We ran HSE06 on Ca3Ga2TiO8 in Pc, No. 7 and found that its calculated minimum direct band gap is 3.23 eV.